r²SCAN+rVV10 run on Ba3Ca3SnBi2 (space group P-62m), fluorine in an interstitial position finished: E_bind (single F interstitial) = 6.10 eV, change in cell volume induced by one extra fluorine atom = 6.4 Å³, change in the cell's net magnetic moment due to a single fluorine interstitial = -0.99 μB